Computed values

compound & space group & system & theory & result \\
\hline
Ba2PCl & R-3m & (11-20) surface, 9.1 Å film & HSE06@PBE & ionization potential (IP) 3.40 eV \\
rhombohedral BiSbSeTe$_2$ & R3m, no. 160 & two-dimensional structure, 3 layers & HSE06 & calculated energy band gap 0.51 eV \\
tetragonal BaPtSi$_3$ & I4mm, no. 107 & - & SevenNet-l3i5 (machine-learned potential) & average volume per atom 20.1 A^3/atom \\
hexagonal GaS & P$\bar{6}$m2, no. 187 & two-dimensional structure, 1 layer & LDA & E$_{vac}$ − E$_{CBM}$ 3.96 eV \\
FePS$_3$ & - & neutral antisite phosphorus on the iron sublattice in a sheet, 30-atom cell & AM05 & WF 4.48 eV \\
SnZnTeSe & R3m & sheet, 2 layers & rev-vdW-DF2 & cleavage energy E$_{cl}$ 1.16 J/m^2 \\
monoclinic TaNbO$_3$ & Cm, no. 8 & - & LDA & average volume per atom 11.0 A^3/atom \\
SrNi$_2$As$_2$ & - & thin (101)-oriented layer, about 8 Å thick (on the ordered crystal's own axes), with Sb for the outermost As & PW91 & WF 4.40 eV \\